DFT results

| formula | case | functional | remark | result |
|---|---|---|---|---|
| (0001) twin boundary in WC-type TaN | pulled along its normal at 0 K with the lateral lattice held, 16-site bicrystal 2.9 Å across at its narrowest with boundaries 11 Å apart | RPBE | not checked against measurements | relative change in ideal tensile strength versus bulk loaded along the same direction in the primitive cell -26.3 % |
| dissociation of adsorbed SiF2I2 into adsorbed SiF2I and I on Ni/Si-terminated NiSi(010) (b < a < c setting) | - | harmonic transition-state theory on r2SCAN+rVV10//rev-vdW-DF2 | the same calculation in rev-vdW-DF2 missed its lab check on barriers | log₁₀ of the forward rate constant kf (s⁻¹) at 200 °C 11.1; log₁₀ of the forward rate constant kf (s⁻¹) at 300 °C 11.3; log₁₀ of the forward rate constant kf (s⁻¹) at 400 °C 11.5; log10 of the site-normalized backward rate constant in s⁻¹ at unit coverages, 300 °C -3.3; log10 of the reactive sticking probability at 300 °C -0.3 |
| rutile tin(IV) oxide | complex formed by a substitutional N impurity at the O site and a substitutional Zn impurity at the Sn site (N_O–Zn_Sn), charge +2, spin 1/2, about C1 symmetry, nucleus: O with 1 N at 1.36 Å and 2 Sn at 2.21 to 2.26 Å, 1.36 Å from the atom with the most spin | r2SCAN on HSE06 geometries | in a test radical the isotropic part was over 25% off the all-electron value | ¹⁷O isotropic hyperfine coupling constant -14.7 MHz; anisotropic ¹⁷O hyperfine coupling constant b (A∥ = a + 2b) -14.9 MHz |
| amorphous In-Zn mixed oxide with a molar In-to-Zn ratio of 1:2 | In atom (bonded to 6 O; to 5 O without the defect; 2.78 Å from the defect) at interstitial H (charge +1; as a hydroxyl; nearest metals Zn at 2.3 Å, In at 2.5 Å, In at 2.6 Å, In at 2.8 Å and In at 2.9 Å) | r2SCAN meta-GGA | such values missed their lab check, which had only other elements; a learned potential made the glass | ¹¹⁵In nuclear quadrupole coupling constant (C_Q) -344 MHz; ηQ 0.67 |